Compound & Symmetry & System & Theory & Substitutional energy [eV] \\
\hline
tetragonal BaMg₂AgGa & I4mm & Rb(Ba) defect, 1/5 substitution & r2SCAN & 1.45 \\